First-principles data

The Ge-N pair (GeY–NO) in cubic Y<sub>2</sub>O<sub>3</sub> (charge -1, spin 1/2, on the Y site with 6 O at a mean 2.28 Å, about C1 symmetry, nucleus: O with 3 Y at 2.15 to 2.21 Å, 2.84 Å from the atom with the most spin) was studied in HSE06 (remark: this charge is never the stable one), where its a<sub>iso</sub>(¹⁷O) equals -10.6 MHz, its ¹⁷O dipolar hyperfine coupling T (A∥ = a<sub>iso</sub> + 2T) equals -2.28 MHz, its eQV_zz/h at the ¹⁷O nucleus equals 0.82 MHz, its η<sub>Q</sub> equals 0.80, its Voronoi spin population of the atom equals 0.019 electrons and its s-orbital spin population in the atom's PAW sphere equals 0.001 electrons.